Calculations on a Zn atom (bonded to 4 O; to 3 O without the defect; 3.43 Å from the defect) at an O vacancy holding one H (charge -1; as H on metal; the missing O was bonded to 2 In and 1 Ga; nearest metals Zn at 1.7 Å, In at 2.0 Å, In at 2.5 Å, Zn at 3.0 Å and Ga at 3.5 Å) in a-InGaZnO4 (cooling rate 270 K/ps) with HSE06 on r2SCAN geometries (remark: such values missed their lab check; a learned potential made the glass; it may ionize in a larger cell; metals trap two of the electrons, and in HSE06 such forms are almost never as stable as charge +1) yield a ⁶⁷Zn quadrupole coupling C_Q (eQV_zz/h) of -25.5 MHz.